DFT results

[r²SCAN] Na3Ca2SbO6 (C2/m, #12): r2SCAN electronic dielectric constant = 3.11
[r²SCAN] lanthanum silver cadmium arsenide LaAgCdAs2 (P3m1, #156): r2SCAN electronic dielectric constant = 14.76
[r²SCAN] Sr4As2O (I4/mmm, #139): r2SCAN electronic dielectric constant = 6.70
[r²SCAN] tristrontium tungstate (P2_1/c, #14): r2SCAN electronic dielectric constant = 3.91